formula & system & method & remark & result \\
\hline
hydroxylated m-ZrO2(-111), OH_br density = 4.5 nm⁻² (br = bridging) & reaction (O)2Zr(NMe2)2* + H2O → (O)2Zr(NMe2)(OH)* + HNMe2 (co-reactant's ligand exchange; following O-H* + Zr(NMe2)4 → O-Zr(NMe2)3* + HNMe2 and then O-H* + O-Zr(NMe2)3* → (O)2Zr(NMe2)2* + HNMe2; the grafted Zr is bonded to four O of the surface), cell cross-section 1.33 nm² parallel to the surface & r2SCAN+rVV10 & this method missed its lab check on barriers; a higher saddle may lie on the way; the saddle covers only a later part of the step & activation barrier relative to the start of the reaction pathway 0.21 eV; apparent barrier referenced to separated reactants -1.34 eV; reverse reaction barrier measured from an intermediate 0.26 eV; overall kinetic barrier for reaction and desorption (largest cumulative climb between any state and a later one) 1.59 eV \\
gas-phase reaction Ta(NEt)I3 → Ta(NEt)I2 + I & - & a collision-limit estimate on CCSD(T)//PBE0-D3(BJ) & not checked against measurements & log10 of the upper-bound first-order rate constant (s⁻¹) in the high-pressure limit at 200 °C -19.2; log10 of the upper-bound first-order rate constant (s⁻¹) in the high-pressure limit at 300 °C -12.7; log10 of the upper-bound first-order rate constant (s⁻¹) in the high-pressure limit at 400 °C -8.2 \\
amorphous SiO2 with 4.1 OH per nm² & etch step (*O)3SiF + HCl(g) + NH3(g) → (*O)2SiClF + *OH + NH3(g) (HCl breaking the Si-O back bond, with NH3 as the proton's relay), at the Si that starts bonded to F at 1.58, O at 1.60, O at 1.61 and O at 1.63 Å, whose 1.63 Å bond breaks, 1.45 nm² cell & r2SCAN+rVV10 & one patch of a glass that a learned potential made; one site of one small amorphous model; the reference surface relaxed to a lower form; the saddle covers only a later part of the step; the surface is metastable, as it has a lower form & lower bound on the imaginary frequency of the transition state 355 cm-1 \\
Si & substitutional S atom paired with a substitutional C atom, charge +1, spin 1/2, about C3v symmetry, nucleus: Si with 1 C at 1.91 Å and 3 Si at 2.37 to 2.41 Å, 1.91 Å from the atom with the most spin, mean of 3 alike & HSE & sensitive to the k-mesh & Voronoi spin population of the atom 0.003 electrons; s contribution to the site's PAW-sphere spin magnetisation -0.004 electrons; site-projected net spin of p character (PAW sphere) -0.013 electrons; d-orbital spin population in the atom's PAW sphere 0.011 electrons \\